DFT results

| Compound | Space group | System | Functional | 100 × F_cubic/F_harmonic at classical thermal displacements | Percentage of the inverse lifetime of heat-carrying phonons due to four-phonon collisions | 100 × κC/(κP + κC) |
|---|---|---|---|---|---|---|
| FeTbO3 | #62 | T = 600 K | r²SCAN+U | 20 | 14 | 22 |
| Ba3In(BO3)3 | R-3 | at 300 K | DFT-r2SCAN | 14 | 6 | 13 |
| CuPt-ordered In2AsP | R3m | at 600 K | r²SCAN+rVV10 | 25 | 43 | 1 |
| Sn2PtRuTa2 | #122 | T = 600 K | DFT-r2SCAN | 17 | 5 | 4 |
| Cu2CdSiS4 | I-42m | at 300 K | DFT-r2SCAN | 20 | 17 | 3 |
| KGe3As3 | #62 | T = 600 K | r²SCAN+rVV10 | 23 | 18 | 12 |
| Rb2Si4O9 | #176 | T = 600 K | DFT-r2SCAN | 19 | 13 | 29 |
| orthorhombic SnSrO3 | #62 | T = 600 K | DFT-r2SCAN | 22 | 17 | 23 |
| LaCN2Cl | #11 | T = 300 K | DFT-r2SCAN | 15 | 7 | 5 |
| Ba2VN3 | Cmce | at 600 K | DFT-r2SCAN | 21 | 22 | 30 |
| As2Se3 | #2 | T = 300 K | r²SCAN+rVV10 | 17 | 13 | 13 |
| AlInP2 | #122 | T = 300 K | DFT-r2SCAN | 16 | 8 | 1 |